Q: What does r²SCAN give for the Zr_{Hf}-N_{O} complex in polar orthorhombic HfO2 (space group Pca21) (charge +1, at a 3-fold site of O, C1 symmetry, local vibrational mode: the only one) (remark: its lab check passed, but had no case like this; the structure may be metastable in r2SCAN; may lie within the host's longitudinal optical band)?
A: The harmonic wavenumber ν̃ is 801 cm-1.

Task: estimate the GGA-PBEsol result for the band of the skeletal bend at Ru bonded to C and 9 Ru (mixed with the skeletal bend at CH2 bonded to C and three Ru; antisymmetric Ru-C stretch of CH2 bonded to C and three Ru; one mode per cell) at the reacting site before the step ZnEt* → Zn* + Et* (earlier: ZnEt2 dissociates at its bond to Et) on Ru(0001) with no preadsorbed species (lateral cell size 1.0 nm²) (remark: such values missed their lab check in r2SCAN+rVV10).
Answer: band position (harmonic approximation) 332 cm-1

Task: estimate the GGA-PBEsol result for the band of the antisymmetric Ru-C stretch of CH bonded to two C and Ru (mixed with the skeletal bend at CH bonded to two C and Ru; one mode per cell) at the reacting site before the step O-Ru(C5H5)* + HCOOH → O-Ru(O2CH)* + CpH (earlier: RuCp2 binds at O-H and loses Cp as CpH) on α-cristobalite SiO2(101) with 4.9 single silanols per nm² (1.6 nm² cell) (remark: such values missed their lab check in r2SCAN+rVV10).
Answer: band position (harmonic approximation) 483 cm-1

Q: What does PBEsol at r²SCAN's lattice give for the Si_{Al}-C_{O} complex in α-Al2O3 (charge 0, C1 symmetry, local vibrational mode: the only one, mainly a stretch of Si-C) (remark: its lab check passed, but had no case like this)?
A: The harmonic wavenumber ν̃ is 996 cm-1.

Q: What does HSE give for the H_{i}-Va_{W} complex in 2H-S2W (2H polytype, at the measured lattice, charge -2, Cs symmetry, local vibrational mode: the 2nd highest of 3, a bend or wag of H across its bond to S)?
A: The harmonic wavenumber ν̃ is 715 cm-1.

Task: estimate the rev-vdW-DF2 result for the band of the symmetric C-H stretch of CH3 bonded to C (4 modes per cell) at the reacting site after the step Si-H* + Ir(acac)3 → Si-Ir(acac)2* + Hacac on dimerized Si(100) slab (2×1 reconstruction, one terminal H per dimer atom) (lateral cell size 1.2 nm²) (remark: the product may have lower forms).
Answer: harmonic freq. (intensity-weighted avg.) 2938 cm-1

Q: What does HSE06 at r²SCAN's lattice give for the Va_{O}-B_{Mg} complex in MgO (charge +1, Cs symmetry, local vibrational mode: the highest of 2, an asymmetric O-B-O stretch) (remark: its lab check passed, but had no case like this)?
A: The harmonic wavenumber ν̃ is 1052 cm-1.

Task: estimate the r²SCAN+rVV10 result for a gain peak (mostly the bend of CH bonded to two C and Ru; the 3rd highest in wavenumber of 3 such) in the infrared difference spectrum (after less before, reacting groups only, field normal to the surface, 20 cm-1 line width) of the step RuCp2 → C10H9Ru* + H* (RuCp2 dissociates at a C-H bond of a ring) on Ir(111) with a (2×2) O adlayer at quarter-monolayer coverage in fcc hollows (lateral cell size 1.0 nm²) (remark: such values missed their lab check in r2SCAN+rVV10; the product may have lower forms).
Answer: band position (harmonic approximation) 1006 cm-1

Q: What does PBEsol at r²SCAN's lattice give for the H_{i}-H_{i} complex in zincblende SZn (charge 0, D2d symmetry, local vibrational mode: the highest of 4, mainly a stretch of H-H)?
A: The vibrational wavenumber in the harmonic approximation using a cell with 64 sites and a single k point is 3955 cm-1.

Q: What does r²SCAN+rVV10 give for the band of the bend of CH bonded to two C and Ru (mixed with the wag of CH2 bonded to two C; the 2nd highest in wavenumber of 7 such; one mode per cell) at the reacting site after the step Ru(chd)(CO)3 → Ru(chd)(CO)2* + CO (chd = 1,3-cyclohexadiene) on (0001) surface of β-Si3N4 bearing 6.0 NH2 and 6.0 NH per square nanometer (lateral cell size 1.5 nm²) (remark: such values missed their lab check in r2SCAN+rVV10; the product may have lower forms)?
A: The band position (harmonic approximation) is 1349 cm-1 and the harmonic band position after H → D exchange is 1167 cm-1.

Q: What does rev-vdW-DF2 give for the band of the Ge-H stretch of GeH bonded to three Ge (one mode per cell) at the reacting site after the step SiH3CH3(g) → SiH2CH3* + H* (at the two atoms of one dimer (bare Ge and bare Ge)) on clean Ge(001)-2×1 (2.6 nm² cell) (remark: the product may have lower forms)?
A: The band position (harmonic approximation) is 1937 cm-1.

Task: estimate the RPBE at r²SCAN's lattice result for the Si_{Zr}-Si_{Zr} complex in monoclinic O2Zr (charge 0, C1 symmetry, local vibrational mode: the highest of 3) (remark: its lab check passed, but had no case like this).
Answer: vibrational wavenumber in the harmonic approximation using a cell with 72 sites and a single k point 878 cm-1

Q: What does r²SCAN give for Al on La's site next to N on O's site in hexagonal La2O3 (space group P-3m1) (charge -1, at a 4-fold site of O, C1 but nearly Cs symmetry, local vibrational mode: the 2nd highest of 4, mainly a stretch of O-Al) (remark: its lab check passed, but had no case like this)?
A: The harmonic wavenumber ν̃ is 632 cm-1 and the harmonic wavenumber after ¹⁶O → ¹⁸O isotopic substitution of one oxygen atom 1.82 Å from the defect's aluminum is 613 cm-1.

Task: estimate the rev-vdW-DF2 result for the band of the skeletal bend at N bonded to Al, two C and Hf (mixed with the rock of CH3 bonded to N; the higher in wavenumber of 2 such; one mode per cell) at the reacting site after the step Hf(NMe2)4 → Hf(NMe2)3* + NMe2* on Al(111) with no preadsorbed species (lateral cell size 1.1 nm²) (remark: such values missed their lab check in r2SCAN+rVV10; the product may have lower forms).
Answer: band position (harmonic approximation) 465 cm-1

Q: What does GGA-PBEsol give for the band of the bend of OH bonded to Ga and In (the lower in wavenumber of 2 such; one mode per cell) at the reacting site after the step O-GaMe2* + H2O → O-GaMe(OH)* + CH4 (earlier: GaMe3 binds at O-H and loses Me as CH4) on InGaZnO4 (amorphous, surface OH: 6.9 nm⁻²) (lateral cell size 1.2 nm²) (remark: such values missed their lab check in r2SCAN+rVV10; one small patch, and a learned potential made the glass; the product may have lower forms)?
A: The band position (harmonic approximation) is 788 cm-1.

Q: What does HSE06 at r²SCAN's lattice give for the Sn_{C}-O_{C} complex in cubic diamond (C) (charge -2, C1 but nearly Cs symmetry, local vibrational mode: the only one found about its light atoms, mainly a stretch of C-O)?
A: The harmonic wavenumber ν̃ is 1717 cm-1.